First-principles data

1. Sc8IrIn2 (space group Immm): r2SCAN enthalpy of formation -0.47 eV per atom
2. Fr2CuBrCl6 (space group I4/mmm): HSE06 calculated E_g 1.42 eV
3. orthorhombic VIr: r2SCAN N_3d(E_F) of V in states/(eV·V atom) 0.57, N_5d(E_F) of Ir in states/(eV·Ir atom) 0.13
4. CoNiPt (space group P2_1/m, no. 11): r2SCAN average QTAIM charge of Co 0.39 e, average QTAIM charge of Ni 0.17 e, average QTAIM charge of Pt -0.56 e
5. Ba2SrAl2Si2 (space group Immm, no. 71): r2SCAN reflectivity at 450 nm 44 %, reflectivity at 550 nm 40 %, reflectivity at 633 nm 43 %, reflectivity at 650 nm 43 %
6. RaAgAmTe3 (space group Cmcm, no. 63): r²SCAN+rVV10 density of states at the Fermi level 0.51 per eV per atom
7. YTa3Se6 (space group P6_322, no. 182): r²SCAN + spin-orbit coupling hole-band spin splitting 130 meV, valence-band linear Rashba/Dresselhaus spin-splitting coefficient 1.0 eV Å, spin-orbit-induced spin splitting in the conduction band 11 meV, spin-splitting coefficient α_CB 0.30 eV Å
8. Rb3Hg2ZnF9 (space group P-3m1, no. 164): r2SCAN volume per atom 16.8 Å3/atom
9. inverse perovskite Tm3InN: r2SCAN ε_2^inter(3 eV) 17, ε_2^inter(5 eV) 8.2
10. Fr3BeH5 (space group I4/mcm, no. 140): r²SCAN + spin-orbit coupling electronic band gap at the r2SCAN+SOC level 2.86 eV
11. Fr2Pu3O8(TeO3)2 (space group P-1): r²SCAN+U calculated E_g 1.61 eV
12. KNiScCl6 (space group P312, no. 149): HSE06 calculated E_g 4.58 eV